HfTiGe4 in Amm2, No. 38, (001) in-plane biaxial strain of +2.4% by DFT-HSE06 → volume 17.3 Å³/atom